Computed values

compound & symmetry & case & method & remark & result \\
\hline
gaseous ZrCl3(OMe) & - & - & PBE0-D3(BJ) & - & d_Zr-Cl (central atom-ligand bond) 2.343 Å; d_Zr-O (central atom-ligand bond) 1.863 Å; intrinsic atomic orbital partial charge on the central zirconium 1.37 e; net atomic charge of the central zirconium atom by Bader partitioning 2.45 e \\
orthorhombic HfAl & #63 & vacancy on the Hf sublattice & r2SCAN + transition-state theory with r2SCAN vibrations & this method missed its lab check on diffusion in compounds; uses lower magnetic states in which it wasn't relaxed & log10 of the defect diffusion coefficient along the a axis in cm²/s at 300 °C -18.4 \\
(0001)-oriented wurtzite-type AlN between Mo-terminated MoN(0001) electrodes at zero bias & - & 8-cation-plane slab, MoN in the NiAs structure epitaxially strained to the slab, atomically abrupt contacts, no domain walls & r2SCAN+rVV10 & not checked against measurements & out-of-plane polarization P$_{z}$ of the film's central structure, evaluated at zero field with the nonpolar layered hexagonal phase as the reference 136.8 μC/cm2; electric displacement at the centre of the film 138.4 μC/cm2; relative change in out-of-plane lattice spacing from bulk to film center at the same in-plane lattice 0.2 %; mean bulk cation–anion polar displacement along the out-of-plane direction 0.59 Å \\
clean Cu(111) surface & - & reaction [C4H10O3P]* + Ru(tmm)(CO)3 → [C4H10O3P]Ru(tmm)(CO)2* + CO (Ru(tmm)(CO)3 = tricarbonyl(trimethylenemethane)ruthenium) at a full inhibitor layer of butylphosphonic acid (bound by BuPO3H2 → PC4H10O3* + ½ H2; 5.4 per nm²), less one molecule per cell,, 1.48 nm² surface unit cell & rev-vdW-DF2//r2SCAN+rVV10 & not checked against measurements; from a constrained structure, not a true saddle; the products lie above the transition state; the reference layer relaxed to a lower form; the top may be a constrained point on the way into the layer & transition-state energy relative to the separated reactants 2.78 eV \\
the reaction CH3CHCH* → CH3CCH* + H* on Al-terminated Al3Ta(110) & - & - & rev-vdW-DF2 & this method missed its lab check & energy barrier for the surface reaction from the adsorbed initial state 1.06 eV \\
Cl-terminated m-HfO$_{2}$($\bar{1}$11) (9.2 Cl nm⁻²) & - & reaction Hf* + 4 Cl* + 2 CH3CN(g) → Hf vacancy + HfCl4(CH3CN)2(g) at a top Hf atom (originally bonded to 4 O and 3 Cl), surface unit cell of 1.31 nm² & RPBE//r2SCAN+rVV10 & not checked against measurements; includes the strain of a crowded layer; may include a rearrangement of the surface & overall energy of reaction per atom etched -3.03 eV \\
rutile TiO2 with 2 Ga for Ti and 1 O vacancy in 8 formula units & - & lowest arrangement found, (001) film at 0% biaxial strain, space group Cm, the ideal rutile cell's axes a ≤ b, single domain at 0 K and fixed strain & DFT (LDA) & the same calculation in r2SCAN+rVV10 missed its lab check; functionals disagree on whether it's polar; undoped rutile TiO2 comes out much too soft & out-of-plane ε$_{r}$ between E = −1 and +1 MV/cm 52.6; induced polarization along the film normal at E = 1 MV/cm (stiffer bias polarity) 4.52 μC/cm2; out-of-plane energy storage density at 1 MV/cm (stiffer polarity) 2.24 J/cm³ \\
the reaction Al(N(CH3)2)3(g) + Rh(CH2CHCH2)(CO)2(g) → RhAl(s) + CH3CHCH2(g) + HN(CH3)2(g) + 2 CH3NCH2(g) + 2 CO(g) & - & - & ωB97M-V with measured sublimation enthalpies and rev-vdW-DF2's formation energy of the solid & this method missed its lab check & ΔH$_{r}$ at 298 K 0.57 eV \\
bromine–hafnium neutral-atom pair in isolation & - & positive sign corresponds to δ+ on Hf, lowest electronic state obtained & scalar-relativistic r2SCAN & - & dipole moment at a separation of 0.8 Å -1.83 D; dipole moment at a separation of 0.9 Å -1.34 D; dipole moment at a separation of 1 Å -2.00 D; dipole moment at a separation of 1.1 Å -1.70 D; dipole moment at a separation of 1.2 Å -1.74 D; dipole moment at a separation of 1.3 Å -0.67 D \\
gas-phase reaction RuO4 + cyclo[NHSiH2NHSiH2] → RuO3(cyclo[NSiH2NHSiH2])(OH) & - & second reactant: a molecular model of a silazane ring of two Si; surface modeled: silicon nitride & ωB97X-D3(BJ) & a structure keeps a stray imaginary mode & d(H–N) of the reacting bond in the second reactant 1.00 Å; Mayer's bond order for the reacting hydrogen-nitrogen bond in the second-listed reactant 0.96 \\
B$_{2}$H$_{6}$ adsorbed on Si(100)-(2×1) with one OH and one H per dimer, all OH on the same side of the row & - & non-dissociative adsorption, θ = 0.85 nm⁻² & r2SCAN+rVV10 & - & total Bader charge summed over the adsorbate atoms, net of nuclear charge 0.01 e; adsorption-induced vacuum level shift 0.05 eV \\
a-InGaZnO (In:Ga:Zn = 4:1:1) & - & O atom (neighbours Ga at 1.88 Å (which has 5 O), In at 2.09 Å (4 O), In at 2.11 Å (6 O); 3.06 Å from the defect) at an O vacancy (charge +1; the missing O was bonded to 3 In and 1 Zn; nearest metals In at 2.2 Å, In at 2.3 Å, Zn at 2.6 Å, In at 2.6 Å and Ga at 3.3 Å) & LAK on r2SCAN geometries & a learned potential made the glass; it may ionize in a larger cell; this form is never the stable one in HSE06 & spin-up minus spin-down s-electron count in the atomic PAW sphere 0.006 electrons; l = 1 projected spin population in the atom's PAW augmentation sphere 0.039 electrons \\
gas-phase reaction Nb(CH3O)5 → Nb(CH3O)3(HCHO) + CH3OH & - & - & PBE0-D3(BJ) & the same calculation in ωB97M-V missed its lab check on main-group barriers & one-step enthalpy of activation, 298 K 165.4 kJ/mol; S(TS) − S(reactants) at 298 K and 1 bar, single step -23 J/(mol K) \\
reaction CH$_{3}$C(CH$_{2}$)OH* + O* → CH$_{3}$C(CH)OH* + OH* on the Ru(0001) surface & - & - & harmonic transition-state theory on optB88-vdW//rev-vdW-DF2 & the same calculation in rev-vdW-DF2 missed its lab check on barriers & log10 of the forward rate coefficient in s⁻¹ per surface site at 200 °C, for unit coverages of the reactants -0.6; log10 of the forward rate coefficient in s⁻¹ per surface site at 300 °C, for unit coverages of the reactants 1.8; log10 of the forward rate coefficient in s⁻¹ per surface site at 400 °C, for unit coverages of the reactants 3.6; log10 of the reverse rate constant in s⁻¹ at 300 °C, per site at unit coverages 4.2 \\
a-WO$_{3}$ with 4.1 OH/nm² (W native oxide model) & - & HfCl4 adsorbed on a full inhibitor layer of acetic acid (bound by AcOH + OH* → C2H3O2* + H2O; 3.4 per nm²), 1.46 nm² surface unit cell & transition-state theory on optB88-vdW//r2SCAN+rVV10 & not checked against measurements; one patch of a glass that a learned potential made; with estimated vibrations & E$_{a}$(molecular desorption, 250 °C) in the Arrhenius rate law 1.37 eV; lg(k$_{des}$/s⁻¹), molecular desorption, T = 150 °C 1.9; lg(k$_{des}$/s⁻¹), molecular desorption, T = 250 °C 5.1; lg(k$_{des}$/s⁻¹), molecular desorption, T = 350 °C 7.2 \\
one chromium atom on an unsupported 1H-MoSe$_{2}$ monolayer with a pair of selenium vacancies stacked directly above one another in the two faces & - & - & rev-vdW-DF2 on r2SCAN+rVV10 geometries & not checked against measurements; assumes that the spin changes freely & E$_{b}$ for penetration through the sheet, from the landing site 1.50 eV \\
amorphous Si$_{3}$N$_{4}$, surface groups: 4.3 NH$_{2}$/nm² + 4.3 NH/nm² & - & reaction C5HF6O2* + H2 → Hhfac + H* at a full inhibitor layer of hexafluoroacetylacetone (enol) (bound by Hhfac + NH2* → C5HO2F6* + NH3; 1.7 per nm²), 1.16 nm² surface unit cell, gas-phase pressure of 10 Pa & transition-state theory on HSE06-D3(BJ)//r2SCAN+rVV10 & r2SCAN+rVV10 missed its lab check on layers' densities and losses; its edge-sharing tetrahedra may be unusually reactive; one patch of a glass that a learned potential made; the slab has a lower form & k$_{B}$ T² d ln k/dT for the reaction from the adsorbed state at 250 °C 2.06 eV; decadic logarithm of the rate coefficient in s⁻¹ for reaction out of the adsorbed state at 250 °C -11.0; lg(k$_{rev}$/s⁻¹), T = 250 °C -2.0; Arrhenius activation energy for desorption of the gaseous product at 250 °C 0.51 eV; log10 of the desorption rate constant of the gaseous product in s⁻¹ at 250 °C 12.6; log10 of the probability of reaction per gas-surface collision at 250 °C -23.2 \\
zircon (ZrSiO$_{4}$) & - & vacancy on the Si sublattice, charge -1, spin 1/2, about C1 symmetry, nucleus: Zr with 8 O at 1.95 to 2.37 Å, 4.3 Å from the atom with the most spin & PBEsol on HSE06 geometries & the state is in doubt & ⁹¹Zr quadrupole coupling constant C$_{Q}$ -44.2 MHz; Voronoi atomic spin population ρ 0.004 electrons \\
gaseous TaH3⁻ & - & quartet, anion of: tantalum trihydride & r2SCAN-D4//ωB97X-D3(BJ) & the doublet is spin-contaminated, so the true gap may differ much & electronic energy of the S = 1/2 state relative to the S = 3/2 state 0.38 eV \\
tetragonal (P42/nmc) ZrO$_{2}$ doped with 18.8 at.% Ge (cation basis) & - & σ = 0, single SQS configuration, Zr$_{26}$Ge$_{6}$O$_{64}$ & hybrid DFT (HSE06) & the same calculation in r2SCAN+rVV10 missed its lab check; the tetragonal cell is distorted, and is tetragonal only on average & one third of the trace of the static dielectric tensor at fixed strain 27.7; minimum principal value of the static relative permittivity tensor at fixed strain 18.0; intermediate principal low-frequency dielectric constant at constant strain, ionic plus electronic 29.8; largest principal low-frequency dielectric constant, clamped (fixed strain) 35.3 \\
cubic TiN & #225 & interstitial B atom, a further low-energy defect structure, 4 N adjacent to the B atom, which lies 1.84 Å from the closest ideal N site & PBEsol on rescaled r2SCAN geometries & not checked against measurements & E − E$_{ref}$ (no ZPE, ref. = most stable site in r2SCAN, with B adjacent to 3 N + 1 Ti) -0.06 eV \\
rhombohedral InGaZnO$_{4}$ (R3m) with Sr substituting for 25% of the Zn (3.1×10²¹ dopants per cm³) & - & host crystal with unmixed Ga and Zn layers at its undoped r2SCAN lattice constants, regularly spaced neutral dopants, without spin-orbit effects & LAK on r2SCAN geometries & not checked against measurements & number of free carriers each dopant contributes to the host bands 0.00 \\
beryllium–cadmium neutral-atom pair in isolation & - & zero of energy at infinitely separated atoms, lowest electronic state obtained & scalar-relativistic r2SCAN & not checked against measurements & pair interaction energy at an interatomic distance of 0.4 Å 776.0 eV; pair interaction energy at an interatomic distance of 0.45 Å 566.6 eV; pair interaction energy at an interatomic distance of 0.5 Å 426.0 eV; pair interaction energy at an interatomic distance of 0.6 Å 255.4 eV; pair interaction energy at an interatomic distance of 0.7 Å 156.7 eV; pair interaction energy at an interatomic distance of 0.8 Å 95.75 eV \\
clean W(110) surface & - & reaction Hf(NMe2)4 → C8H23HfN4* + H* (by C-H scission; Hf(NMe2)4 = tetrakis(dimethylamido)hafnium) at a full inhibitor layer of ethanol (bound by EtOH → C2H5O* + ½ H2; 6.7 per nm²), less one molecule per cell,, 1.48 nm² surface unit cell & r2SCAN+rVV10 & not checked against measurements; the reference layer relaxed to a lower form & transition-state energy relative to the separated reactants 0.65 eV; surface reaction barrier starting from the adsorbed state 1.36 eV; transition-state energy difference between the inhibited and uninhibited surfaces (inhibited − uninhibited, each at its best site) 4.27 eV; ΔE$_{rxn}$ (separated reactants → adsorbed products) 0.48 eV \\
reaction SiH$_{2}$(OH)$_{2}$(g) + e⁻ → SiH$_{2}$(OH)⁻(g) + OH(g) & - & - & ωB97M-V//ωB97X-D3(BJ) & not checked against measurements & thermodynamic energy threshold E$_{thr}$ at 0 K 4.38 eV \\
AlN(10-10), with one NH2 on each top Al and one H on each top N & - & reaction N-H* + BCl3 → N-BCl2* + HCl (first ligand exchange), 0.93 nm² cell & HSE06-D3(BJ)//r2SCAN+rVV10 & not checked against measurements & energy of adsorption of the unreacted species (exothermic taken as negative) -1.83 eV; ΔE$_{rxn}$ (separated reactants → separated products) -0.52 eV; net energy change from isolated reactants to isolated products at the most favorable site examined -1.35 eV; energy change on going from infinitely separated reactants to surface-bound products, before any desorb -1.74 eV; E$_{des}$ of the gas-phase product 1.22 eV \\
amorphous InGaZnO4 & - & Zn atom (bonded to 4 O; 3.82 Å from the defect) at an O vacancy (charge +2; the missing O was bonded to 1 In, 1 Ga and 1 Zn; nearest metals Zn at 2.0 Å, Ga at 2.3 Å, In at 2.5 Å, Ga at 3.1 Å and Ga at 3.3 Å) & LAK on r2SCAN geometries & such values missed their lab check; a learned potential made the glass & ⁶⁷Zn quadrupolar coupling constant C_Q -10.4 MHz \\
formation of Mo(NH$_{2}$)(OH)* and H* from Mo(NH$_{3}$)(OH)* on the Mo/N-terminated β-Mo$_{2}$N(001) slab & - & - & harmonic transition-state theory on optB88-vdW//rev-vdW-DF2 & the same calculation in rev-vdW-DF2 missed its lab check on barriers & log10(k$_{1}$/s⁻¹), forward step, T = 200 °C 7.5; log10(k$_{1}$/s⁻¹), forward step, T = 300 °C 8.4; log10(k$_{1}$/s⁻¹), forward step, T = 400 °C 9.0 \\
TiN(111)–monoclinic HfO$_{2}$(001)–TiN(111) sandwich structure & - & Hf atom (bonded to 6 O at 2.00 to 2.29 Å; 2.5 Å into the monoclinic HfO2(001) from the electrode's outer plane) in a stack & PBEsol ΔSCF on r2SCAN geometries & atoms' shifts narrowly missed their lab check; one small model of the interface; the oxide's binding energies are probably too high & ΔBE (Hf 4f, Fermi-referenced solid minus vacuum-referenced HfF$_{4}$ gas) -8.82 eV \\
Si substituting for Cu at the metastable form of the coincidence interface of Al-terminated θ-CuAl2(001) with Ta-terminated WC-type TaN(0001) & - & solute at the most compressed of the Cu sites, 1.08 nm² of interface per solute, matching 3:15 surface unit cells, rotated 15°, TaN at 0.1% and -3.7% strain & DFT (r2SCAN) & not checked against measurements; an idealized interface, with no sites tried inside the TaN; the clean interface may be only metastable & ΔE$_{seg}$ from a substitutional site in bulk CuAl$_{2}$ (negative = attractive) -0.14 eV \\
a free-standing (111) film of 8 cation layers cut from polar orthorhombic (Pca21) Hf0.5Zr0.5O2 & - & polar axis c, Hf and Zr in alternate planes, with 1 × (F⁻ added on the positive face and O replaced by F on the negative face) per 45 Å² cell & one-shot HSE06 on r2SCAN+rVV10 orbitals and geometries & not checked against measurements & surface energy (mean of both faces, relative to the crystal and free HF and H2O at 0 K) 0.77 J m-2; excess energy over the bulk monoclinic (P21/c) polymorph and free HF and H$_{2}$O molecules at 0 K 201.7 meV per cation; energy of the parent bulk crystal relative to the bulk monoclinic (P21/c) phase 66.1 meV per cation; ΔE$_{rxn}$ per surface charge pair for bare slab + HF → modified slab + H$_{2}$O -3.444 eV; Δ(E$_{vac}$ − E$_{VBM}$) relative to the bare film (bulk VBM, mean of the two faces) 0.11 eV \\
interstitial molecular O$_{2}$ in amorphous In-Ga-Zn-O with In:Ga:Zn of 2:1:3 & - & charge -1, as a superoxide ion, with O bonded to Zn at 2.00 Å, In at 2.19 Å, and O bonded to Zn at 2.21 Å, In at 2.42 Å & DFT (r2SCAN) & a learned potential made the glass & r(O–O) 1.342 Å; highest harmonic LVM wavenumber of the defect in a rigid host 1043 1/cm; ⟨q$_{Bader}$⟩ of those O atoms -0.44 e \\